First-principles data

α-cristobalite SiO2(101) with 4.9 single silanols per nm², then modified (added HCl: 3.7 per nm²), recoil ejection of HCl from the surface, kick along the outward normal to the group HCl as a whole, which has no covalent bonds to the surface and whose Cl is outermost, 1.63 nm² cell at 0 K, one trajectory after a recoil of 0.7592 eV by r2SCAN molecular dynamics → force pulling the HCl fragment back toward the surface at 26.8 fs 0.26 eV/Å, force pulling the HCl fragment back toward the surface at 55.3 fs 0.29 eV/Å, force pulling the HCl fragment back toward the surface at 86.8 fs 0.25 eV/Å, force pulling the HCl fragment back toward the surface at 124.3 fs 0.19 eV/Å, force pulling the HCl fragment back toward the surface at 169.3 fs 0.14 eV/Å, force pulling the HCl fragment back toward the surface at 221.8 fs 0.10 eV/Å